When the reaction O-H* + AlMe2(OiPr) → O-AlMe(OiPr)* + CH4 (AlMe2(OiPr) = isopropoxodimethylaluminium) on OH-terminated amorphous SiO2 (4.1 OH nm⁻²) (supercell area of 1.45 nm²) is calculated with optB88-vdW//r²SCAN+rVV10 (remark: not checked against measurements; one patch of a glass that a learned potential made; the slab has a lower form), the energy of the separated products relative to the separated reactants is -3.12 eV.

We ran RPBE//rev-vdW-DF2 on SiBr3(a) → SiBr2(a) + Br(a) on the Si-terminated (111) face of TiSi2, Strukturbericht C54 (remark: not checked against measurements) and found that its reaction energy with each species adsorbed separately is -0.09 eV.

When the reaction [C2H3O2]* + MoCl5 → Cl* + [C2H3O2]MoCl4* at a full inhibitor layer of acetic acid (bound by AcOH + OH* → C2H3O2* + H2O; 5.7 per nm²) on (0001) surface of wurtzite CoO bearing 5.7 bridging OH groups per square nanometre, representing cobalt native oxide (supercell area of 1.40 nm²) is calculated with optB88-vdW//r²SCAN+rVV10 (remark: not checked against measurements; its electronic state is in doubt; other bonds change too; this method nearly closes the oxide's gap), the energy change of reaction from isolated reactants to adsorbed products is -0.68 eV.

When the reaction Si-O + H2O → Si-OH + H-O of one molecule with one Si-O bond in amorphous HfSiO4 (lowest found in a search over such bonds) is calculated with rev-vdW-DF2 on r²SCAN+rVV10 geometries (remark: the same calculation in r2SCAN+rVV10 missed its lab check on reaction energies; a learned potential made the glass; the search is unsure in glasses with a metal), the reaction energy ΔE referenced to the isolated molecule and the bare glass, negative if favorable is -0.80 eV.

We ran r²SCAN+rVV10//rev-vdW-DF2 on the bond-breaking step that turns adsorbed TiI2 into adsorbed TiI plus iodine adatom on N/Ti-terminated TiN(100) (remark: this method puts whole depositions too far uphill) and found that its reaction energy with each species adsorbed separately is 1.00 eV.

When the surface reaction SiCl2F* → SiClF* + Cl* on the Si-terminated IrSi(011) surface (axes b < a < c) is calculated with r²SCAN+rVV10//rev-vdW-DF2 (remark: not checked against measurements), the reaction energy with each species adsorbed separately is -0.68 eV.

When the reaction C6H6 → C6H5* + H* (by C-H scission) on bare Ru(0001) (1.01 nm² cell) is calculated with optB88-vdW//r²SCAN+rVV10 (remark: not checked against measurements), the energy change of reaction from isolated reactants to adsorbed products is -1.72 eV.

When the reaction Co(iPr-amd)2* + H* → Co(iPr-amd)* + HiPr-amd* on Si-terminated CoSi2(111) (HiPr-amd: N,N'-diisopropylacetamidine, iPr-amd: N,N'-diisopropylacetamidinate) is calculated with optB88-vdW//rev-vdW-DF2 (remark: this method puts whole depositions too far uphill), the reaction energy with each species adsorbed separately is -2.28 eV.

We ran rev-vdW-DF2//r²SCAN+rVV10 on the reaction O-H* + Hf(OtBu)4 → O-Hf(OtBu)3* + tBuOH (Hf(OtBu)4 = tetrakis(tert-butoxo)hafnium) on OH-terminated amorphous Al2O3 (7.2 OH nm⁻²) (supercell area of 2.22 nm²) (remark: not checked against measurements; one patch of a glass that a learned potential made; other bonds change too; the slab has a lower form) and found that its energy change of reaction from isolated reactants to adsorbed products is -1.78 eV, its energy of the separated products relative to the separated reactants is -1.18 eV and its byproduct desorption energy, E_des is 0.60 eV.

We ran rev-vdW-DF2 on the reaction Ta((CH3)3CN)N* → TaN* + (CH3)3CN* on N-terminated ε-TaN(10-11) (remark: this method puts whole depositions too far uphill) and found that its reaction energy with each species adsorbed separately is -0.11 eV.

We ran r²SCAN+rVV10//rev-vdW-DF2 on *SiH2I2 → *SiHI2 + *H on t-WSi2(112) (tetragonal phase, Si-terminated) (remark: not checked against measurements) and found that its reaction energy with each species adsorbed separately is -1.46 eV.

We ran RPBE//rev-vdW-DF2 on the elementary step MoF2* → MoF* + F* on C-covered Mo(110) with 10.7 preadsorbed C atoms per nm² (A = 1.12 nm²) (remark: this method puts whole depositions too far uphill; the surface itself rearranges; the layer rearranges into a higher form than its reference, and a lower one may exist; the layer rearranges into a lower form than its reference; the layer has a lower arrangement that the search missed; may include a further rebuilding of the surface) and found that its reaction energy with each species adsorbed separately is 0.02 eV.

When the elementary step CH2OH* + * → CHOH* + H* on Cu(111) is calculated with rev-vdW-DF2 (remark: not checked against measurements), the reaction energy with each species adsorbed separately is 0.42 eV.

When the β-Mo2N(001) surface reaction NH3(ad) + F(ad) → NH2(ad) + HF(ad) (Mo/N termination) is calculated with r²SCAN+rVV10//rev-vdW-DF2 (remark: not checked against measurements; the program warned about an electronic state), the reaction energy with each species adsorbed separately is 1.26 eV.

We ran rev-vdW-DF2//r²SCAN+rVV10 on the ligand transfer F* + BCl3 → Cl* + BFCl2, which hands Cl to a top Zr atom (originally bonded to 6 F; already with 2 Cl in place of as many F) on β-ZrF4(100) slab (cell area 1.54 nm²) (remark: not checked against measurements; other bonds change too) and found that its net reaction energy including product desorption, relative to the separated reactants is -0.31 eV.

We ran r²SCAN+rVV10//rev-vdW-DF2 on the reaction Rh(MeCp)* + O* → Rh(cyclo[C(CH2)CHCHCHCH])* + OH* on Rh(111) (remark: this method puts whole depositions too far uphill; the slab's lower magnetic state isn't used) and found that its reaction energy with each species adsorbed separately is -0.15 eV.

We ran optB88-vdW//rev-vdW-DF2 on the reaction (Cp)* → CHCHCHCHCH* on Si-terminated hexagonal MoSi2(10-11) (remark: not checked against measurements) and found that its reaction energy with each species adsorbed separately is -0.59 eV.

We ran r²SCAN+rVV10 on the etch step *ReO3 + *F → ReO3F(g) (the Re is an adatom, and takes F from the terrace) on Re(0001) with 8.6 F/nm² on the terrace (cell area 1.05 nm²) (remark: not checked against measurements; other bonds change too) and found that its E_rxn to the isolated products is 3.05 eV, its ΔE_rxn before desorption of the products is 0.03 eV, its reaction energy of the product desorption step is 3.02 eV and its energy cost of releasing the gaseous product from its lowest adsorbed form found is 2.54 eV.

When the reaction RuH2(PF3)3* → RuH2(PF3)2* + PF3* on Ru/Si-terminated CsCl-type RuSi(110) is calculated with r²SCAN+rVV10//rev-vdW-DF2 (remark: this method puts whole depositions too far uphill), the reaction energy with each species adsorbed separately is -0.60 eV.

We ran RPBE//rev-vdW-DF2 on the reaction Ti(N(CH3)2)2Cl* + Al(CH3)2Cl2* → Ti(N(CH3)2)2(CH3)Cl* + Al(CH3)Cl2* on Al-terminated Al3Ti(110) (remark: this method puts whole depositions too far uphill) and found that its reaction energy with each species adsorbed separately is 0.32 eV.

When the reaction C2F3O* → CF3* + CO* at a full inhibitor layer of CF3COOH (bound by CF3COOH → C2OF3* + O* + ½ H2; 3.4 per nm²) on clean W(110) (supercell area of 1.48 nm²) is calculated with RPBE//r²SCAN+rVV10 (remark: r2SCAN+rVV10 missed its lab check on layers' densities and losses; the products may lie far above their lowest places), the ΔE_rxn (adsorbed products) is 1.17 eV.

We ran r²SCAN+rVV10//rev-vdW-DF2 on the dissociation of adsorbed SiO into adsorbed O and adsorbed Si on the Si-terminated Mo5Si3(110) surface (remark: not checked against measurements) and found that its reaction energy with each species adsorbed separately is -0.29 eV.

When the reaction CHCHCHC* + O* → CCHCHC* + OH* on Ni(111) is calculated with rev-vdW-DF2 (remark: not checked against measurements), the reaction energy with each species adsorbed separately is 0.15 eV.

When BN(C(CH3)(NCH3))(CH3)_ad → Me-amd_ad + B_ad at the iridium (111) surface (Me-amd: N,N'-dimethylacetamidinate) is calculated with r²SCAN+rVV10//rev-vdW-DF2 (remark: not checked against measurements), the reaction energy with each species adsorbed separately is 0.73 eV.

We ran PBE0-D3(BJ) on r²SCAN+rVV10 geometries on the reaction Si-C + H2S → Si-SH + H-C of one molecule with one Si-C bond in a-SiCN:H with 39 at.% H (modeled as Si36N22C28H54) (site-averaged over 3 representative bonds) (remark: the same calculation in r2SCAN+rVV10 missed its lab check on reaction energies; the glass is a bond-switching model; many such bonds gave no path) and found that its reaction energy ΔE referenced to the isolated molecule and the bare glass, negative if favorable is 1.15 eV.

When the reaction N-[C2H6ClSi]* + MoO2Cl2 → N-MoOCl2(O[C2H6ClSi])* at a full inhibitor layer of dichlorodimethylsilane (bound by SiMe2Cl2 + H* → SiC2H6Cl* + HCl; 2.6 per nm²) on amorphous Si3N4 with 4.3 NH2 and 4.3 NH per nm² (1.16 nm² cell) is calculated with optB88-vdW//r²SCAN+rVV10 (remark: not checked against measurements; its edge-sharing tetrahedra may be unusually reactive; one patch of a glass that a learned potential made; the slab has a lower form), the energy change of reaction from isolated reactants to adsorbed products is -0.68 eV.

We ran rev-vdW-DF2 on the reaction C2H5* → CH3* + CH2* on Ni-terminated δ-Ni2Si(100) (axes b < a < c) (remark: not checked against measurements) and found that its reaction energy with each species adsorbed separately is 0.41 eV.

We ran r²SCAN+rVV10 on the etch step (*Si)GeH3 + *Si-H → *Si + *Si + GeH4(g) (GeH4 leaving, with a neighbour's H; once the site has reacted with 2 H2) on H-covered Si0.5Ge0.5(100) surface (2×1, 1 H on each dimer atom) (at the Ge atom initially coordinated to three H at 1.53, 1.53 and 1.54 Å and one Si at 2.39 Å, breaking the 2.39 Å bond, 1.22 nm² supercell) (remark: this method missed its lab check on desorption; may include the relief of strain in an etched pit; one random arrangement of the alloy) and found that its reaction energy for infinitely separated products is 1.95 eV and its energy required to desorb the volatile reaction product is 0.26 eV.

When the reaction H* + H* → H2(g) (recombinative desorption) with one atom from each of two neighbouring top atoms that aren't dimerised (SiH-H and SiH-H) on H-covered Si(001)-2×1, strained by +1.5% in its plane (2.44 nm² cell) is calculated with r²SCAN+rVV10 (remark: not checked against measurements), the reaction energy ΔE_r to the isolated products is 0.24 eV, the energy of reaction to the adsorbed products (desorption not included) is 0.22 eV and the E_des (product) is 0.01 eV.

When the reaction Hf-O + HF → Hf-F + H-O of one molecule with one Hf-O bond in amorphous HfAl2O5 (at one 2.12 Å bond picked as typical, with the attacked Hf bonded to 8 O, and the leaving O to 3 Hf at angles of 90° and 95° to the bond) is calculated with r²SCAN+rVV10 (remark: this method missed its lab check on reaction energies; a learned potential made the glass; other bonds change too; the search is unsure in glasses with a metal; the molecule falls apart with no barrier), the reaction energy ΔE referenced to the isolated molecule and the bare glass, negative if favorable is -0.49 eV.

We ran r²SCAN+rVV10 on the reaction RuCpEt(CO)2 → Ru(C5H5)(CO)2* + Et* (RuCpEt(CO)2 = dicarbonyl(cyclopentadienyl)(ethyl)ruthenium) on clean Pt(111) (supercell area of 1.07 nm²) (remark: not checked against measurements; its electronic state is in doubt) and found that its energy change of reaction from isolated reactants to adsorbed products is -3.78 eV.

When the reaction P-O + HCl → P-Cl + H-O of one molecule with one P-O bond in phosphorus-doped oxide (PSG) with 1 P per 8 Si (Si32P4O74 cell) (for cleavage of one 1.58 Å bond chosen for its low final-state energy, with attack on P bound to 4 O and the leaving O bridging 1 P and 1 Si at 143°) is calculated with PBE0-D3(BJ) on r²SCAN+rVV10 geometries (remark: the same calculation in r2SCAN+rVV10 missed its lab check on reaction energies; the glass is a bond-switching model), the reaction energy ΔE referenced to the isolated molecule and the bare glass, negative if favorable is -0.19 eV.